Simulation summary

formula; symmetry; case; theory; remark; result
anatase polymorph of TiO2 with 2 O-site vacancies and substitution of 2 Ti by Sr per 8 formula units; -; most stable configuration found, cell and ions fully relaxed, P-1 symmetry, ideal anatase axes (a ≤ b); LDA; "the same calculation in r2SCAN+rVV10 missed its lab check; the anatase cell is probably only metastable; the anatase cell is partly reconstructed"; "soft-mode frequency along the a axis 445 cm-1; soft-mode frequency (E ∥ b) 576 cm-1; soft phonon frequency for polarization along c 235 cm-1; fraction of the a-axis ionic permittivity due to the soft mode 0.16; soft-mode fraction of the ionic dielectric tensor component ε_ion,bb 0.14; soft-mode dielectric strength normalised to the sum over all polar phonons (E ∥ c) 0.13"
bcc-Mo(110)/B1-TaN(001)/bcc-Mo(110) trilayer with 4 atomic layers of TaN; -; written from the bottom layer up, lattice-matched with 7:5:7 surface cells, strains up to 0.9%, close-packed rows misoriented by 9° at the lower interface and 9° at the upper; LAK + Landauer transport; "the same calculation in r2SCAN missed its lab check on sharp joins of pure metals; an idealized interface"; "areal resistance 5.52 fΩ m²; average probability of electron reflection 86.0 %; Landauer conductance divided by cross-sectional area 0.1558 ×10¹⁵ S/m²"
bare C54-TiSi2(001); -; "surface Ti atom (bonded to 10 Si; 2.1 Å below the surface's top heavy atom; one of 4 alike)"; r²SCAN ΔSCF on r²SCAN+rVV10 geometries; "its lab check passed, but had no case like this; the thin slab distorts; the surface is metastable, as it has a lower form"; "binding energy offset of the titanium 2p3/2 photoemission peak from the substrate's own peak 0.33 eV; Ti 2p3/2 core-level shift excluding final-state screening, relative to the same line of the substrate 0.42 eV; relaxation contribution to the Ti 2p3/2 chemical shift with respect to the substrate peak -0.09 eV"
H/Ir(100) with 6.8 H atoms nm⁻² adsorbed on the originally clean surface; -; A = 1.18 nm² per surface cell; r²SCAN+rVV10; from a provisional projection; "mean ICOHP per H–Ir bond, added H with 2 Ir neighbours -2.24 eV; average H–Ir ICOBI of added H atoms coordinated to 2 Ir 0.32"
Si2ON2; Cmc21; interstitial Ag; DD-RSH-CAM; "a lower state may be missing; the carriers may be the host's own; less sure for a partly filled d or f shell; a charge may not be stable; the host's gap may be too wide; this method missed its lab check"; "(+/0) thermodynamic transition level above the valence band edge 6.15 eV; donor ionization energy (+/0) 1.96 eV; acceptor ionization energy (0/-) 6.39 eV; (0/-) thermodynamic transition level below the conduction band edge 1.71 eV"
C solute at the Σ11 (113)/[1-10] symmetrical tilt grain boundary of bcc Mo; -; most favorable interstitial site, 1 solute per 0.99 nm² of boundary; r2SCAN; this method missed its lab check; solute binding energy relative to an interstitial site in bulk Mo, negative if bound -3.07 eV
GaPtCa; Pnma; r²SCAN geometry, b < a < c setting; r²SCAN + Boltzmann transport with a constant relaxation time; "this method missed its lab check on Hall coefficients for a constant mean free path; the mean Hall coefficient's sign depends on the scattering that is assumed; so anisotropic that a polycrystal's value can lie far from the mean"; "ordinary RH at 295 K (H ∥ a, low-field limit, negative if electron-like) 2.16 ×10⁻¹⁰ m³/C; ordinary low-field Hall coefficient RH for B ∥ b at 295 K (negative for electrons) -0.838 ×10⁻¹⁰ m³/C; low-field ordinary RH (295 K, H ∥ c) 0.874 ×10⁻¹⁰ m³/C; direction-averaged ordinary low-field Hall coefficient RH at 295 K (negative for electrons) 0.733 ×10⁻¹⁰ m³/C"
GaAs; F-43m; As-site Si at the As-core Frank partial dislocation of vacancy character, Burgers vector b = 1/3⟨111⟩, dislocation line ∥ ⟨110⟩, stacking fault plane (111), most stable core found, defect spacing along the line 16.0 Å; r2SCAN; "this method missed its lab check in Si; includes the potential of a charged line, which depends on the cell"; dislocation binding energy of the defect with charge -1, positive if attractive 0.55 eV